Relaxed structures from a DFT study of the gas-phase protolysis W(OH)Br4 + H2O → W(OH)2Br3 + HBr

They can include metastable forms and fragments. Learned potentials proposed many of the starting structures.

A free molecule (4 Br, 1 H, 1 O and 1 W atoms, doublet), relaxed in ωB97X-D3(BJ):
7
pbc="F F F"
W 0.259 -0.034 -0.101
Br 0.634 -0.167 -2.5
Br 1.258 -2.176 0.221
Br 1.738 1.832 0.071
Br -0.185 0.113 2.329
O -1.547 0.167 -0.383
H -2.157 0.265 0.362

The reactants' complex (4 Br, 3 H, 2 O and 1 W atoms, doublet), relaxed in ωB97X-D3(BJ):
10
pbc="F F F"
W -0.462 -0.147 -0.178
Br 0.854 -0.214 -2.263
Br -0.657 -2.567 -0.287
Br 0.188 2.25 0.103
Br -0.874 -0.276 2.25
O -2.093 0.317 -0.796
H -2.55 1.15 -0.964
O 1.622 -0.443 0.615
H 2.268 -0.025 0.024
H 1.705 -0.044 1.496
